Simulation summary

SevenNet-l3i5 (machine-learned potential) run on TaW3 (space group No. 225), (110)-oriented surface, d_slab = 6.7 Å finished: surface energy = 3.1 J/m²
r2SCAN meta-GGA run on elemental silver (Ag) (space group No. 225), (111)-oriented surface, d_slab = 14.0 Å (remark: doubtful: it includes the strain energy of another functional's geometry) finished: surface energy = 0.9 J/m² [measured: Ag (Fm-3m): mean surface energy = 1.14 J/m² (crystal-vapour)]
DFT (PBEsol) run on Si2CGe (space group No. 160), (11-20)-oriented surface, d_slab = 5.0 Å (remark: doubtful: the cells may differ in a second way, such as a distortion that only some of them made, so their differences needn't come from the stated change) finished: surface energy = 0.8 J/m²
PET-MAD-S 1.6 (machine-learned potential) run on TaNbP2 (space group No. 44), (100)-oriented surface, d_slab = 10.0 Å finished: surface energy = 2.7 J/m²
PBE+D3(BJ) run on InBP2 (space group No. 160), (11-20)-oriented surface, d_slab = 7.3 Å (remark: doubtful: it includes the strain energy of another functional's geometry) finished: surface energy = 0.4 J/m²
DFT (PBE) run on Al2NP (space group No. 160), (11-20)-oriented surface, d_slab = 3.5 Å finished: surface energy = 0.4 J/m²
revPBE run on B2 ScAg (space group Pm-3m), (110) surface, 9.6 Å film (remark: doubtful: it includes the strain energy of another functional's geometry) finished: surface energy = 1.0 J/m²
PET-OMat-S (machine-learned potential) run on CrIrCoPb (space group F-43m), (110) surface, 6.7 Å film finished: surface energy = 1.0 J/m²
MACE-MPA-0 (machine-learned potential) run on TaTiC2 (space group No. 123), (110)-oriented surface, d_slab = 11.0 Å finished: surface energy = 2.0 J/m²
PET-OMAD-S (machine-learned potential) run on TaWMo (space group No. 42), (010)-oriented surface, d_slab = 11.5 Å finished: surface energy = 3.0 J/m²
DFT (PBE) run on KCNS (space group No. 57), (010)-oriented surface, d_slab = 6.6 Å (remark: doubtful: it includes the strain energy of another functional's geometry) finished: surface energy = 0.1 J/m²
PET-OMat-S (machine-learned potential) run on TiWGe (space group P-62m), (10-10) surface, 18.2 Å film finished: surface energy = 2.1 J/m²
DFT (PBEsol) run on chalcopyrite ZnSiAs2 (space group I-42d), (110) surface, 7.9 Å film finished: surface energy = 0.8 J/m²
DFT (PBEsol) run on TiVMnCo (space group No. 99), (110)-oriented surface, d_slab = 8.2 Å finished: surface energy = 2.6 J/m²
DFT (PBEsol) run on fcc titanium, (110)-oriented surface, d_slab = 11.5 Å finished: surface energy = 2.1 J/m² [measured: Ti (P63/mmc): mean surface energy = 1.7 J/m²]
DFT (PBE) run on Ga2AlSb3 (space group No. 156), (11-20)-oriented surface, d_slab = 4.3 Å (remark: doubtful: it includes the strain energy of another functional's geometry) finished: surface energy = 0.4 J/m²